Computed values

a V_As–2H complex near the Al₂O₃/cation-terminated In₀.₅Ga₀.₅As(001) interface (2.0 Å beneath interface 1 in In₀.₅Ga₀.₅As, upper cation-terminated (001) In₀.₅Ga₀.₅As–Al₂O₃ interface) was studied in hybrid DFT (HSE06) (remark: one site in one model; a metastable level; the passivant doesn't stay bonded at the defect; includes a wider rearrangement of the stack; its depth differs with its charge; this method missed its lab check), where its E(+3/+2) − E_V, with E_V of In₀.₅Ga₀.₅As equals 0.38 eV.